DFT results

Al8NAs4Sb3 (P3m1) by GGA-PBEsol -> average volume per atom 23.5 Å3/atom
Ta2Mo2O11 (R-3m), +0.75% strain applied along the [11-20] axis by PET-OMat-S+D3(BJ) (machine-learned potential) -> average volume per atom 15.7 Å3/atom